{"compound": "non-crystalline InGaZnO4 formed by cooling at 270 kelvin per picosecond", "system": "O atom (bonded to 1 In and 2 Ga; 3.40 Å from the defect) at an O vacancy holding one H (charge -1; as H on metal; the missing O was bonded to 1 In, 1 Ga and 2 Zn; nearest metals Ga at 1.9 Å, Zn at 2.1 Å, In at 2.3 Å, Ga at 2.4 Å and Zn at 2.5 Å)", "method": "HSE06 on r2SCAN geometries", "remark": "such values missed their lab check; a learned potential made the glass; metals trap two of the electrons, and in HSE06 such forms are almost never as stable as charge +1", "C_Q(¹⁷O) [MHz]": 4.85}